Calculated properties

Ba2PtIn7 in P-4m2, No. 115
functional: r²SCAN
occupation n_5p per In atom: 2.3
occupied In 5p band center relative to the Fermi level: -2.86 eV

Pt4Zn3In in I4/mmm
functional: r²SCAN
occupation n_5d per Pt atom: 9.2
occupied Pt 5d band center relative to the Fermi level: -3.58 eV
occupation n_3d per Zn atom: 10
occupied Zn 3d band center relative to the Fermi level: -7.64 eV
occupation n_5s per In atom: 1.2
occupied In 5s band center relative to the Fermi level: -7.12 eV

C5H10Cl3MoO2 in P-1, No. 2
functional: r²SCAN+rVV10
occupation n_4d per Mo atom: 3.8
centroid of the occupied Mo 4d PDOS (E_VBM = 0): -4.35 eV
occupation n_1s per H atom: 0.7
centroid of the occupied H 1s PDOS (E_VBM = 0): -5.04 eV
occupation n_2p per C atom: 2.9
centroid of the occupied C 2p PDOS (E_VBM = 0): -4.95 eV

koettigite (Zn3(AsO4)2·8H2O)
functional: r²SCAN+rVV10
occupation n_4p per As atom: 1.2
centroid of the occupied As 4p PDOS (E_VBM = 0): -4.63 eV
occupation n_2p per O atom: 5.1
centroid of the occupied O 2p PDOS (E_VBM = 0): -3.35 eV

Pd2RhSe6 in C2/m
functional: r²SCAN+rVV10
occupation n_4d per Pd atom: 8.7
occupied Pd 4d band center relative to the Fermi level: -3.96 eV
occupation n_4d per Rh atom: 7.9
occupied Rh 4d band center relative to the Fermi level: -2.63 eV
occupation n_4p per Se atom: 4.2
occupied Se 4p band center relative to the Fermi level: -3.29 eV

K2VBr4Cl2 in C2/m, No. 12
functional: r²SCAN+U+rVV10
occupation n_3p per Cl atom: 5.4
centroid of the occupied Cl 3p PDOS (E_VBM = 0): -2.52 eV

EuNi2Si2 in I4/mmm, No. 139
functional: r²SCAN
occupation n_5d per Eu atom: 2.1
occupied Eu 5d band center relative to the Fermi level: -3.46 eV
occupation n_4f per Eu atom: 6.7
occupied Eu 4f band center relative to the Fermi level: -0.41 eV
occupation n_3d per Ni atom: 8.9
occupied Ni 3d band center relative to the Fermi level: -2.27 eV

NaTaS3 in C2/c, No. 15
functional: r²SCAN
occupation n_5d per Ta atom: 3.5
occupation n_3p per S atom: 4.7
centroid of the occupied S 3p PDOS (E_VBM = 0): -2.09 eV

LaAg5Cl8 in I-4
functional: r²SCAN
occupation n_4d per Ag atom: 9.9
centroid of the occupied Ag 4d PDOS (E_VBM = 0): -1.97 eV
occupation n_5d per La atom: 1.6
occupation n_4f per La atom: 0.2
centroid of the occupied La 4f PDOS (E_VBM = 0): -2.36 eV
occupation n_3p per Cl atom: 5.5

Ti11Co4Pt9 in P2/m, No. 10
functional: r²SCAN
occupation n_3d per Ti atom: 2.9
occupied Ti 3d band center relative to the Fermi level: -2.34 eV
occupation n_3d per Co atom: 7.9
occupied Co 3d band center relative to the Fermi level: -2.13 eV
occupation n_5d per Pt atom: 8.9
occupied Pt 5d band center relative to the Fermi level: -4.09 eV

Sr2MgSbAs in Cmc21, No. 36
functional: r²SCAN+rVV10
occupation n_4p per As atom: 5.0
centroid of the occupied As 4p PDOS (E_VBM = 0): -1.65 eV

C10H4Ba2O9 in C2/c, No. 15
functional: r²SCAN+rVV10
occupation n_2p per O atom: 4.8
centroid of the occupied O 2p PDOS (E_VBM = 0): -3.07 eV